Simulation summary

At the transition-state theory on HSE06-D3(BJ)//r2SCAN+rVV10 level, the reaction O-[C4H12NSi]* + HfCl4 → O-HfCl3* + [C4H12NSi]Cl at a full inhibitor layer of bis(dimethylamino)dimethylsilane (bound by SiMe2(NMe2)2 + H* → SiC4H12N* + C2H7N; 0.7 per nm²) on methylated amorphous SiO2 (a model of SiOCH), with 2.8 Si-CH3 and 1.4 OH per nm² (1.45 nm² cell, gas at 10 Pa) (remark: not checked against measurements; one patch of a glass that a learned potential made; the slab may have a lower form; with estimated vibrations) shows a log10 of the net rate per site in s⁻¹ at 150 °C, ignoring competing reactions of -15.8, a log10 of the net rate per site in s⁻¹ at 250 °C, ignoring competing reactions of -12.8 and a log10 of the net rate per site in s⁻¹ at 350 °C, ignoring competing reactions of -10.7.
According to transition-state theory on HSE06-D3(BJ)//r2SCAN+rVV10, the reaction [C2H3O2]* + WF6 → F* + [C2H3O2]WF5 at a full inhibitor layer of acetic acid (bound by AcOH + NH2* → C2H3O2* + NH3; 4.3 per nm²), less one molecule per cell, on amorphous Si3N4 film surface with NH2 and NH site densities of 4.3 and 4.3 nm⁻², respectively (cell footprint 1.16 nm², gas pressure set to 10 Pa) (remark: not checked against measurements; a higher saddle may lie on the way; an unconfirmed saddle; its edge-sharing tetrahedra may be unusually reactive; one patch of a glass that a learned potential made; the by-product is still bonded; the slab has a lower form; with estimated vibrations) has a log10 of the net rate per site in s⁻¹ at 250 °C, ignoring competing reactions of -10.6, a log10 of the net rate per site in s⁻¹ at 400 °C, ignoring competing reactions of -8.3 and a log10 of the net rate per site in s⁻¹ at 550 °C, ignoring competing reactions of -6.8.